First-principles data

| crystal | space group | system | functional | remark | result |
|---|---|---|---|---|---|
| amorphous SiO2 with 4.1 OH per nm² | - | reaction O-[C4H12NSi]* + HfCp(NMe2)3 → O-Hf(C5H5)(NMe2)2* + [C4H12NSi]NMe2 (HfCp(NMe2)3 = (cyclopentadienyl)tris(dimethylamido)hafnium) at a full inhibitor layer of bis(dimethylamino)dimethylsilane (bound by SiMe2(NMe2)2 + H* → SiC4H12N* + C2H7N; 2.1 per nm²), 1.45 nm² cell, gas at 10 Pa | transition-state theory on rev-vdW-DF2//r²SCAN+rVV10 | not checked against measurements; an unconfirmed saddle; one patch of a glass that a learned potential made; the slab has a lower form; with estimated vibrations | log10 of the forward rate constant from the adsorbed state (s⁻¹) at 250 °C -14.7 |
| H guest atoms at the symmetric (10-11)[1-210] tilt boundary of hcp Ru | - | interstitially segregated, 2.53 solute atoms per square nanometre | DFT (r2SCAN) | - | min. H-Ru interatomic distance, d_min 1.91 angstrom; q_Bader(H solute) -0.23 e; expansion normal to the boundary relative to the clean boundary 0.03 angstrom |
| a-InGaZnO4:Cl_i | - | site mean, E_F set to the CBM, μ = ½E(Cl2) | HSE06 (relaxed in HSE06) | a learned potential made the glass; not checked against measurements | formation energy in charge state -1 -0.71 eV |
| amorphous In-Ga-Zn-O (In:Ga:Zn = 5:1:6) | - | Zn atom (bonded to 4 O at 1.91 to 2.10 Å) (the lower in coupling of 2 such), pristine structure from quench run 3 | DFT (r2SCAN) | such values missed their lab check; a learned potential made the glass | QCC C_Q for Zn-67 -21.5 MHz; quadrupolar asymmetry parameter η_Q 0.24 |
| β-Si3N4(0001) slab capped with 6.0 NH2/nm² and 6.0 NH/nm² | - | etch step (*N)2(*NH)SiH + HF(g) + H2O(g) → (*N)2SiHF···*NH2 + H2O(g) (HF adding across the Si-N back bond (to *NH), with H2O as the proton's relay), in-plane cell area of 1.50 nm² | RPBE//r²SCAN+rVV10 | r2SCAN+rVV10 missed its lab check on barriers | reaction barrier measured from the adsorbed initial state 1.02 eV; TS energy relative to isolated reactants 0.57 eV; reverse barrier from the adsorbed products 0.39 eV; max(E_later − E_earlier) over all pairs of states on the reaction pathway, desorption included 1.02 eV |
| SiF3I(ads) → SiF3(ads) + I(ads) on tetragonal MoSi2(110) (Mo/Si termination) | - | - | rev-vdW-DF2 | this method missed its lab check; DFT didn't follow the whole path | barrier height from the adsorbed reactant to the transition state 0.13 eV; transition-state energy referenced to the vapour-phase reactant -0.66 eV |
| SiC | P63mc, no. 186 | H interstitial at an a-type TED, 4H, Burgers vector b = 1/3⟨11-20⟩, dislocation line ∥ [0001], (1-100) glide plane, most stable core found, one defect every 10.1 Å along the dislocation | dielectric-dependent r²SCAN hybrid on r²SCAN geometries | the same calculation in r2SCAN missed its lab check in Si; may not be converged with the cell's size; a better reconstructed core would probably bind less | defect–dislocation binding energy at midgap E_F, q = -1 at the core and q = +1 in the bulk, positive for attraction 3.82 eV |
| wurtzite AlN co-doped with Zn (16.7% of cation sites) and Si (16.7% of cation sites) | - | (0001) film, -2% biaxial strain, one Al32Zn8Si8N48 SQS, single-domain | DFT (r2SCAN) | not checked against measurements | stiffness coefficient C11 422 GPa; stiffness coefficient C12 164 GPa; stiffness coefficient C13 110 GPa; stiffness coefficient C33 438 GPa; stiffness coefficient C44 105 GPa |
| Si0.5Ge0.5(100), with OH on each dimer's Si and H on its Ge, on alternate sides of the row | - | etch step (*Ge)(*GeH)(*Si)Si(OH) + HBr(g) → (*Ge)(*GeH)(*Si)SiBr + H2O(g) (HBr replacing OH), at the Si that starts bonded to O at 1.66, Si at 2.36, Ge at 2.40 and Ge at 2.47 Å, whose 1.66 Å bond breaks, 1.22 nm² cell | r²SCAN+rVV10 | one random arrangement of the alloy | Si-Br distance at the transition state (a bond that the reaction forms) 2.76 Å; O-H distance at the transition state (a bond that the reaction forms) 0.99 Å; bromine–hydrogen separation in the transition state for the bond that breaks 2.19 angstrom; silicon–oxygen separation in the transition state for the bond that breaks 1.95 angstrom |
| gaseous AgCl(PH3) | - | name: chloro(phosphine)silver | ωB97X-D3(BJ) | - | zero-point vibrational energy (ZPVE) 0.776 eV; min. harmonic vib. freq. 76 cm-1; ω_max (harmonic) 2530 cm-1 |
| bare Mo(110) slab | - | reaction [C2H5O]* + Hf(NMe2)4 → NMe2* + [C2H5O]Hf(NMe2)3 (Hf(NMe2)4 = tetrakis(dimethylamido)hafnium) at a full inhibitor layer of ethanol (bound by EtOH → C2H5O* + ½ H2; 5.9 per nm²), at a gas pressure of 10 Pa, in a 1.54 nm² simulation cell | transition-state theory on r²SCAN+rVV10 | not checked against measurements; an unconfirmed saddle; with estimated vibrations | lg(A/s⁻¹) for the forward reaction of the adsorbed reactant, T = 250 °C 9.1; log10 of the forward rate constant from the adsorbed state (s⁻¹) at 250 °C -9.4 |
| amorphous Al2O3 with 7.2 OH per nm² | - | reaction [C2H2N3]* + Mo(CO)6 → [C2H2N3]Mo(CO)5* + CO at a full inhibitor layer of 1,2,4-triazole (bound by triazole + OH* → C2H2N3* + H2O; 2.7 per nm²), less one molecule per cell,, 1.11 nm² cell | ωB97M-V//r²SCAN+rVV10 | not checked against measurements; one patch of a glass that a learned potential made; the separated products may be too high; the slab has a lower form | overall reaction energy, separated reactants to separated products 0.06 eV |